At the rev-vdW-DF2//r2SCAN+rVV10 level, the reaction SiHCl3(g) → SiCl3* + H* (dissociative adsorption; SiCl3 goes to the Sn atom and H to the Ge atom) at neighbouring atoms of two dimers in one row (bare Ge and bare Sn) on 2×1-reconstructed clean Ge(001) (in-plane supercell area 2.56 nm²) (remark: r2SCAN+rVV10 missed its lab check on barriers) shows an activation barrier (from the adsorbed state) of 0.65 eV, a transition-state energy (relative to the separated reactants) of 0.27 eV, a reverse barrier of 1.10 eV and an overall barrier (largest rise from any state to a later one) of 0.65 eV.

At the HSE06-D3(BJ)//r2SCAN+rVV10 level, the reaction O-H* + SiH2Cl2 → O-SiH2Cl* + HCl (first ligand exchange) on hydroxylated β-Ga2O3(010), with 5.8 terminal OH and 5.8 bridging OH per nm² (1.37 nm² cell) (remark: r2SCAN+rVV10 missed its lab check on barriers; a higher saddle may lie on the way; a lower path may exist; other bonds change too) shows an activation barrier (from an intermediate) of 1.17 eV, a transition-state energy (relative to the separated reactants) of -0.23 eV, a reverse barrier (from an intermediate) of 1.47 eV and an overall barrier (largest rise from any state to a later one, desorption included) of 1.45 eV.

According to HSE06-D3(BJ)//r2SCAN+rVV10, the ligand transfer O* + SiF4 → O-SiF3* + F*, which hands F to a top Zn atom (originally bonded to 3 O) on ZnO(10-10) (wurtzite, P6_3mc, bare surface) (1.34 nm² slab cell) (remark: not checked against measurements; a higher saddle may lie on the way; the saddle covers only a later part of the step) has an activation barrier (from the adsorbed state) of 0.55 eV and a transition-state energy (relative to the separated reactants) of -1.37 eV.

According to HSE06-D3(BJ)//r2SCAN+rVV10, the reaction O-H* + CrCp2 → O-Cr(C5H5)* + CpH (first ligand exchange) on SiO₂(101) surface (α-cristobalite) bearing 4.9 OH/nm² as single silanols (in-plane supercell area 1.63 nm²) (remark: r2SCAN+rVV10 missed its lab check on barriers; a spin crossing wasn't calculated) has an activation barrier (from the adsorbed state) of 1.23 eV, a transition-state energy (relative to the separated reactants) of 0.45 eV and a reverse barrier (from the adsorbed products) of 0.81 eV.

At the RPBE//r2SCAN+rVV10 level, the reaction O-H* + O-AlMe(OiPr)* → (O)2Al(OiPr)* + CH4 (later ligand exchange; following O-H* + AlMe2(OiPr) → O-AlMe(OiPr)* + CH4; the grafted Al is bonded to one O and one OH of the surface) on hydroxylated hexagonal La2O3(0001), with 10.0 OH per nm² (1.20 nm² cell) (remark: r2SCAN+rVV10 missed its lab check on barriers; may be largely strain) shows an activation barrier of 1.01 eV and a reverse barrier (from the adsorbed products) of 1.80 eV.

At the rev-vdW-DF2//r2SCAN+rVV10 level, the reaction Ge-H* + SiCl4 → Ge-Cl* + SiHCl3 (ligand's swap with surface hydrogen) on germanium (100)-(2×1) surface, dimer dangling bonds each saturated by one H (in-plane supercell area 1.28 nm²) (remark: not checked against measurements) shows an activation barrier (from the adsorbed state) of 1.31 eV, a transition-state energy (relative to the separated reactants) of 1.02 eV, a reverse barrier (from the adsorbed products) of 1.30 eV and an overall barrier (largest rise from any state to a later one, desorption included) of 1.31 eV.

According to rev-vdW-DF2//r2SCAN+rVV10, the reaction O-H* + (O)2MoCl3* → (O)3MoCl2* + HCl (later ligand exchange; following O-H* + MoCl5 → O-MoCl4* + HCl and then O-H* + O-MoCl4* → (O)2MoCl3* + HCl; the grafted Mo is bonded to two O and one OH of the surface) on hydroxyl-terminated α-Al₂O₃(0001), 15.3 bridging OH per nm² (in-plane supercell area 1.37 nm²) (remark: r2SCAN+rVV10 missed its lab check on barriers; a higher saddle may lie on the way) has an activation barrier of 0.58 eV, a reverse barrier (from the adsorbed products) of 0.06 eV and an overall barrier (largest rise from any state to a later one, desorption included) of 1.01 eV.

At the r2SCAN+rVV10 level, the reaction Si-H + NH3 → Si-NH2 + H2 of one molecule with one Si-H bond in silicon (amorphous, hydrogenated, 10 at.% H, cell formula H₁₂Si₁₀₈) (for a typical Si–H bond of 1.5 Å, d(Si–H) = 1.50 Å and d(Si–Si) = 2.35, 2.36, 2.36 Å at the attacked Si, departing H coordinated to 1 Si) (remark: barely checked against measurements; a learned potential made the glass; probably about 0.2 eV too low, to judge by coupled cluster on molecules; the highest of 2 saddles) shows an activation barrier (from the molecule's lowest state beside the bond) of 0.37 eV.

At the r2SCAN+rVV10 level, the reaction CoCp(CO)2 → Co(C5H5)(CO)* + CO* (dissociative adsorption) on Ti(0001) clean surface (in-plane supercell area 1.19 nm²) (remark: this method missed its lab check on barriers; may bind too weakly, as it quenches the slab's magnetism in r2SCAN+rVV10; r2SCAN+rVV10's magnetism here may be an artefact) shows an activation barrier (from the adsorbed state) of 0.76 eV.

According to r2SCAN+rVV10, the reaction AsH3(g) → AsH2* + H* (dissociative adsorption; AsH2 goes to the Ga atom and H to the Sb atom) at two bonded surface atoms (bare Ga and bare Sb) on bare GaSb(110) (in-plane supercell area 1.58 nm²) (remark: this method missed its lab check on barriers) has an activation barrier (from the adsorbed state) of 1.07 eV, a transition-state energy (relative to the separated reactants) of 0.43 eV and a reverse barrier of 0.67 eV.

At the rev-vdW-DF2//r2SCAN+rVV10 level, the reaction OH* + MeOH → OMe* + H2O (surface group's replacement) on anatase TiO₂(001) ALD starting surface with 4.7 terminal hydroxyls (OH) per nm² (in-plane supercell area 1.28 nm²) (remark: not checked against measurements) shows an activation barrier (from the adsorbed state) of 0.55 eV, a transition-state energy (relative to the separated reactants) of -0.24 eV, a reverse barrier (from the adsorbed products) of 0.19 eV and an overall barrier (largest rise from any state to a later one, desorption included) of 0.57 eV.

According to rev-vdW-DF2//r2SCAN+rVV10, the reaction N-H* + HfI4 → N-HfI3* + HI (first ligand exchange) on beta-Si₃N₄ (0001) surface, 6.0 NH₂/nm² + 6.0 NH/nm² (in-plane supercell area 1.50 nm²) (remark: r2SCAN+rVV10 missed its lab check on barriers; a lower path may exist) has an activation barrier (from the adsorbed state) of 0.48 eV.

At the RPBE//r2SCAN+rVV10 level, the reaction Cl* + H* → HCl(g) (recombinative desorption) at neighbouring atoms of two dimers in one row (Si-Cl and Ge-H) on hydrogen-covered Si₀.₇₅Ge₀.₂₅ (001) surface with 2×1 periodicity, apart from the reaction site, with in-plane lattice constrained to silicon (ε = −1.0%) (in-plane supercell area 2.36 nm²) (remark: r2SCAN+rVV10 missed its lab check on barriers; a lower path may exist; one random arrangement of the alloy; the saddle may be that of another motion) shows an activation barrier of 2.49 eV, a reverse barrier (from the adsorbed products) of -0.05 eV and an overall barrier (largest rise from any state to a later one, desorption included) of 2.54 eV.

At the rev-vdW-DF2//r2SCAN+rVV10 level, the reaction GaCl3(g) → GaCl2* + Cl* (dissociative adsorption; GaCl2 goes to the Al atom and Cl to the N atom) at two bonded surface atoms (bare Al and bare N) on bare AlN (11-20) surface (A_cell = 1.07 nm²) (remark: r2SCAN+rVV10 missed its lab check on barriers) shows an activation barrier (from the adsorbed state) of 2.47 eV and a transition-state energy (relative to the separated reactants) of -0.76 eV.

At the HSE06-D3(BJ)//r2SCAN+rVV10 with a ωB97M-V cluster correction level, the reaction Si-H* + SiH2(NHtBu)2 → Si-SiH2(NHtBu)* + tBuNH2 (ligand exchange on a hydrogen-ended surface) on Si(100)-2×1 slab with the dangling bond of every dimer atom saturated by one H (A_cell = 1.18 nm²) (remark: not checked against measurements; a lower path may exist; crowded by its periodic images; the saddle may be that of another motion) shows an activation barrier (from the adsorbed state) of 1.43 eV, a transition-state energy (relative to the separated reactants) of 0.75 eV, a reverse barrier (from an intermediate) of 0.89 eV and an overall barrier (largest rise from any state to a later one, desorption included) of 1.43 eV.

According to ωB97M-V//r2SCAN+rVV10, the reaction H2(g) + C2H5* → H* + C2H6(g) (exchange with a surface group; the molecule's H atom bonds to the surface group's C atom, and the rest of the molecule stays on the surface) at a surface In atom on otherwise clean InN(11-20) (a neighbouring N bears H, 1.40 nm² cell) (remark: not checked against measurements) has an activation barrier (from the adsorbed state) of 1.74 eV, a transition-state energy (relative to the separated reactants) of 1.56 eV, a reverse barrier (from the adsorbed products) of 2.20 eV and an overall barrier (largest rise from any state to a later one, desorption included) of 1.74 eV.

According to rev-vdW-DF2//r2SCAN+rVV10, the reaction Cl* + H* → HCl(g) (recombinative desorption) at two top atoms that face each other across a trough (In-Cl and P-H) on otherwise uncovered (110) surface of InP (in-plane supercell area 1.47 nm²) (remark: r2SCAN+rVV10 missed its lab check on barriers; the saddle may be that of another motion) has an activation barrier of 0.95 eV, a reverse barrier (from the adsorbed products) of 0.00 eV and an overall barrier (largest rise from any state to a later one, desorption included) of 1.23 eV.

According to PBE0-D3(BJ) on r2SCAN+rVV10 geometries, the reaction Ta-N + CH3OH → Ta-OCH3 + H-N of one molecule with one Ta-N bond in non-crystalline Ta₃N₅ (via the lowest-energy TS located among the bonds studied) (remark: barely checked against measurements; a learned potential made the glass; probably about 0.2 eV too low, to judge by coupled cluster on molecules; the search is unsure in glasses with a metal; the molecule may have easier ways to react; the attacked bond doesn't fully break; includes the molecule's move from another atom, where it may react more easily) has an activation barrier (from the molecule's lowest state beside the bond) of 0.59 eV.

At the HSE06-D3(BJ)//r2SCAN+rVV10 with a ωB97M-V cluster correction level, the reaction SiH4(g) + H* → SiH3* + H2(g) (exchange with a surface group; the molecule's Si atom gives one of its own H atoms to the leaving group, and takes the surface's) at a surface Si atom on hydrogen-covered (11-20) surface of 4H-SiC (A_cell = 1.07 nm²) (remark: not checked against measurements; the saddle covers only part of the step) shows an activation barrier (from the adsorbed state) of 2.52 eV, a transition-state energy (relative to the separated reactants) of 2.27 eV, a reverse barrier (from the adsorbed products) of 2.09 eV and an overall barrier (largest rise from any state to a later one, desorption included) of 2.52 eV.

According to rev-vdW-DF2//r2SCAN+rVV10, the etch step NF3(g) → F (on 1 Ga) + NF2 (on 1 As) (NF3 breaking its N-F bond) on adsorbate-free GaAs(110) (A_cell = 1.35 nm²) (remark: not checked against measurements) has an activation barrier (from the adsorbed state) of 0.09 eV, a transition-state energy (relative to the separated reactants) of -0.07 eV, a reverse barrier of 1.95 eV and an overall barrier (largest rise from any state to a later one) of 0.09 eV.

According to rev-vdW-DF2//r2SCAN+rVV10, the etch step H(g) → H (on the site's neighbour Si), with the surface's Ge-Si parted (the first reaction of H• near the Ge-Si back bond of (*Si)2(*SiCl)GeCl) on (100)-oriented Si₀.₅Ge₀.₅ with a 2×1 surface whose dimer atoms each carry one Cl (near the site: one Si that starts bonded to Si at 2.34, Ge at 2.39, Ge at 2.40 and Ge at 2.40 Å, 1.22 nm² cell) (remark: r2SCAN+rVV10 missed its lab check on barriers; another bond may react more easily; one random arrangement of the alloy; semilocal DFT tends to lower or remove radicals' barriers; the saddle may be that of another motion) has an activation barrier (from the adsorbed state) of 0.01 eV, a transition-state energy (relative to the separated reactants) of -0.07 eV, a reverse barrier of 1.29 eV and an overall barrier (largest rise from any state to a later one) of 0.01 eV.

According to RPBE//r2SCAN+rVV10, the ligand transfer F* + SiFCl3 → Cl* + SiF2Cl2, which hands Cl to a top La atom (originally bonded to 9 F) on LaF3(0001) (1.33 nm² cell) (remark: r2SCAN+rVV10 missed its lab check on barriers; a lower path may exist; other bonds change too) has an activation barrier (from the start of the path) of 0.48 eV, a transition-state energy (relative to the separated reactants) of 0.73 eV and a reverse barrier (from the adsorbed products) of 0.78 eV.

At the rev-vdW-DF2//r2SCAN+rVV10 level, the ligand transfer F* + SiHCl(CH3)2 → H* + SiFCl(CH3)2, which hands H to a top Zr atom (originally bonded to 6 F) on β-ZrF4(100) (1.54 nm² cell) (remark: r2SCAN+rVV10 missed its lab check on barriers; a lower path may exist) shows an activation barrier (from the adsorbed state) of 0.89 eV, a transition-state energy (relative to the separated reactants) of 0.37 eV, a reverse barrier (from the adsorbed products) of 0.25 eV and an overall barrier (largest rise from any state to a later one, desorption included) of 1.58 eV.

According to r2SCAN+rVV10, the reaction In(CH3)3(g) → In(CH3)2* + CH3* (dissociative adsorption) at the two atoms of one dimer (bare As and bare As) on clean β2(2×4) reconstruction of InAs(001) (outermost-layer dimer, 2.96 nm² slab cell) (remark: this method missed its lab check on barriers; a barrierless path may exist) has an activation barrier (from the adsorbed state) of 1.06 eV, a transition-state energy (relative to the separated reactants) of 0.29 eV, a reverse barrier of 1.93 eV and an overall barrier (largest rise from any state to a later one) of 1.06 eV.

At the HSE06-D3(BJ)//r2SCAN+rVV10 level, the reaction NH2(g) + H* → NH3(g) (abstraction by a radical) at a surface N adatom on H-terminated GaN(0001)-(2×2) with N adatoms (in-plane supercell area 1.05 nm²) (remark: r2SCAN+rVV10 missed its lab check on barriers; the products lie above the transition state; the saddle covers only part of the step; the saddle may be that of another motion) shows an activation barrier (from the start of the path) of 0.49 eV and a transition-state energy (relative to the separated reactants) of -0.68 eV.

At the HSE06-D3(BJ)//r2SCAN+rVV10 level, the ligand transfer F* + HCl → Cl* + HF, which hands Cl to a top Al atom (originally bonded to 5 F) on α-AlF₃(01-12) at the pentacoordinated surface site (1.92 nm² slab cell) (remark: r2SCAN+rVV10 missed its lab check on barriers; no saddle was found; the ligand ends on another atom) shows an activation barrier (from the adsorbed state) of 1.24 eV.

At the rev-vdW-DF2//r2SCAN+rVV10 level, the ligand transfer Cl* + SiI(CH3)3 → I* + SiCl(CH3)3, which hands I to a top Mg atom (originally bonded to 5 Cl) on MgCl₂(10-14) surface (1.56 nm² slab cell) (remark: r2SCAN+rVV10 missed its lab check on barriers) shows an activation barrier (from the adsorbed state) of 1.13 eV, a transition-state energy (relative to the separated reactants) of 0.56 eV and a reverse barrier (from the adsorbed products) of 0.52 eV.

At the HSE06-D3(BJ)//r2SCAN+rVV10 level, the reaction O-Sn(NMe2)3* + H2O → O-Sn(NMe2)2(OH)* + HNMe2 (co-reactant's ligand exchange; following O-H* + Sn(NMe2)4 → O-Sn(NMe2)3* + HNMe2; the grafted Sn is bonded to two O of the surface) on hydroxylated m-HfO₂(-111) (2.3 terminal OH nm⁻², 2.3 bridging OH nm⁻²) (in-plane supercell area 1.31 nm²) (remark: r2SCAN+rVV10 missed its lab check on barriers; a higher saddle may lie on the way; the barrier may be largely the molecule's release from another site) shows an activation barrier (from the adsorbed state) of 1.33 eV, a transition-state energy (relative to the separated reactants) of 0.06 eV and a reverse barrier (from the adsorbed products) of 0.86 eV.